Calculated properties

PBE0-D3(BJ)/SMD//B3LYP-D4 with no outer waters gives the aqueous-phase redox equilibrium [SnF2(OH)3(H2O)]⁻ + 2 e⁻ + 2 H⁺ ⇌ [SnF2(OH)]⁻ + 3 H2O (remark: the same calculation in ωB97M-V/SMD missed its lab check; the method's mean absolute error on like measurements is 0.38 V) a standard reduction potential vs. SHE of 0.38 V.

ωB97M-V/SMD//B3LYP-D4 with 12 explicit outer waters predicts that the aqueous half-reaction [Sn(OH)3(H2O)3]⁺ + 2 H⁺ + 2 e⁻ ⇌ [Sn(OH)(H2O)3]⁺ + 2 H2O (remark: the method's mean absolute error on like measurements is 0.19 V; a structure keeps a stray imaginary mode) has a standard reduction potential vs. SHE of 0.11 V.

LC-ωPBE-D3(BJ)/SMD//B3LYP-D4 with no outer waters and a literature proton hydration energy predicts that the aqueous half-reaction [Ti(OH)4(H2O)2] + e⁻ ⇌ [Ti(OH)4(H2O)]⁻ + H2O (remark: the same calculation in ωB97M-V/SMD missed its lab check; the method's mean absolute error on like measurements is 0.44 V) has a standard reduction potential vs. SHE of -0.90 V.

r²SCAN-D4/SMD//B3LYP-D4 with no outer waters and a literature proton hydration energy gives the half-reaction [Fe(CN)2(H2O)4]⁺(aq) + e⁻ → [Fe(CN)2(H2O)4](aq) (ligand, in any protonation state: cyanide) (remark: the same calculation in ωB97M-V/SMD missed its lab check; the method's mean absolute error on like measurements is 0.26 V) a standard reduction potential vs. SHE of 0.79 V.